Calculated properties

crystal & space group & case & theory & remark & result \\
\hline
a-Sc$_{0.8}$Si$_{0.2}$O$_{1.6}$ on top of Si & - & - & DFT-r2SCAN & a learned potential made the glass; this method failed its lab check & insulator density 3.435 g/cm³; insulator's optical permittivity 3.733 \\
a-Sr$_{0.7}$Al$_{0.3}$O$_{1.15}$ on top of GaN & - & - & DFT-r2SCAN & a learned potential made the glass & insulator density 4.021 g/cm³; insulator's optical permittivity 3.022 \\
PdTeI2 & P-1 & - & HSE06 + spin-orbit coupling & - & undoped Seebeck coefficient (second, 300 K) 39 μV/K; undoped Seebeck coefficient (second, 600 K) -10 μV/K; undoped Seebeck coefficient (second, 900 K) -28 μV/K \\
ErZn12 on ZnO(10-10) & - & - & DFT-r2SCAN & - & interface energy 0.31 J/m² \\
Pb$_3$Li$_8$ & No. 166 & p-type transport & HSE06 + spin-orbit coupling & - & highest power factor over relaxation time (300 K) 0.21 ×10¹⁰ W/(m K² s); highest power factor over relaxation time (600 K) 0.40 ×10¹⁰ W/(m K² s) \\
Ba3Al(BO3)3 & R-3 & Nd on Ba's site, in the growth that favours it most & r2SCAN with HSE06 band edges & - & formation energy with Fermi level at valence band top (charge +1) -2.79 eV; formation energy with Fermi level at valence band top (charge 0) 2.32 eV; formation energy with Fermi level at valence band top (charge -1) 7.87 eV \\
orthorhombic Cu$_2$GeSe$_3$ & No. 44 & - & DFT-r2SCAN & - & rms displacement along one axis at 298 K (Cu) 0.127 Å; rms displacement along one axis at 298 K (Ge) 0.095 Å; rms displacement along one axis at 298 K (Se) 0.099 Å \\
CaSrO$_2$ & No. 141 & substitutional Co on the Ca site & r2SCAN with HSE06 band edges & - & transition level above valence band (+3/+2) 0.17 eV \\
Tl$_3$BS$_3$ & No. 11 & B self-interstitial & DFT-HSE06 & further charges may be stable & transition level above valence band (+3/+1) 0.96 eV; transition level below conduction band (+3/+1) 0.80 eV; transition level above valence band (+1/0) 1.31 eV; transition level below conduction band (+1/0) 0.45 eV; transition level above valence band (0/-1) 1.41 eV; transition level below conduction band (0/-1) 0.34 eV \\
Al$_2$ZnSeS$_3$ & No. 1 & - & DFT-r2SCAN & - & rms displacement along one axis at 298 K (Zn) 0.107 Å; rms displacement along one axis at 298 K (Al) 0.093 Å; rms displacement along one axis at 298 K (Se) 0.094 Å; rms displacement along one axis at 298 K (S) 0.096 Å \\
InHg$_2$CuS$_4$ & No. 31 & - & DFT-r2SCAN & - & field gradient Vzz (Hg) -4.73 ×10²¹ V/m²; field gradient's asymmetry (Hg) 0.55 \\
Rh$_2$FeBa$_4$O$_9$ & No. 150 & - & r2SCAN+U shifted to the HSE06 gap & - & calculated onset above band gap 0.15 eV; direct absorption at 589 nm 22 per μm \\
tetragonal scheelite BiVO4 & I41/a & on the r2SCAN structure & G0W0 from r2SCAN & - & calculated band gap 3.31 eV \\
monoclinic Ga$_2$O$_3$ & - & Pd in an interstitial position, at the chemical potential limit most favorable to the defect & r2SCAN with HSE06 band edges & further charges may be stable & formation energy with Fermi level at valence band top (charge +3) -1.32 eV; formation energy with Fermi level at valence band top (charge +2) -0.45 eV \\
Mg8IrBi2 & C2/m & 193Ir Mössbauer spectrum & DFT-r2SCAN & - & quadrupole splitting (Ir) 1.15 mm/s; field gradient Vzz (Ir) 7.23 ×10²¹ V/m²; field gradient's asymmetry (Ir) 0.45 \\
MoI$_3$ & No. 193 & - & r2SCAN + spin-orbit coupling & - & magnetic anisotropy constant -0.17 MJ/m³; magnetic anisotropy energy -0.16 meV per magnetic atom \\